Calculated properties

| Formula | Symmetry | Theory | Shear modulus [GPa] | Young's modulus [GPa] |
|---|---|---|---|---|
| hexagonal Ir2B3 | P63/mmc | DFT-r2SCAN | 112 | 298 |
| Ti2Ta3W | P-1 | DFT-r2SCAN | 68 | 182 |
| rhombohedral Ca4N2BrF | R-3m | DFT-r2SCAN | 43 | 106 |
| hexagonal FeGe | P6/mmm | DFT-r2SCAN | 66 | 165 |
| BaCa2P2 | P-3m1 | DFT-r2SCAN | 24 | 61 |
| rhombohedral Ti5Sc3N8 | R-3m | DFT-r2SCAN | 195 | 469 |
| orthorhombic Mg2BaS3 | Immm | DFT-r2SCAN | 33 | 83 |
| rhombohedral InRbBr2 | R-3m | r2SCAN+rVV10 | 6 | 17 |
| Y2Al3Si2 | C2/m | DFT-r2SCAN | 71 | 170 |
| LiZn2InSe4 | I-42m | r2SCAN+rVV10 | 21 | 56 |
| cubic ordered GaSb0.125As0.875 | F-43m | r2SCAN+rVV10 | 45 | 112 |
| La2O3-type U2N3 | - | DFT-r2SCAN | 98 | 253 |
| HfMn4Ni15 | P4/mmm | DFT-r2SCAN | 98 | 251 |
| triclinic Mn3Na2O7 | P-1 | DFT-r2SCAN | 32 | 84 |
| Ti3Tc2Sn | P-3m1 | DFT-PBEsol | 80 | 210 |
| Hf2Ni3Al5 | Cmc21 | DFT-r2SCAN | 74 | 190 |